{"compound": "bare monoclinic HfO2(-111)", "system": "ordered monolayer of the thiol C2H6S (R-SH → RS* + H*, R = ethyl, H* on a surface anion)", "method": "optB88-vdW on rev-vdW-DF2 geometries", "remark": "this kind of calculation missed its lab check; at one density or more, protons moved, so the layer isn't quite the equation's product", "packing density with the lowest energy per molecule (out of 2.29 and 4.58) [molecules/nm²]": 2.29}